First-principles data

r²SCAN predicts that Al3 La4 Zn1 (P4/mmm) has a real permittivity ε′ at 633 nm of -2.5 and an imaginary part of the relative permittivity at 633 nm of 23.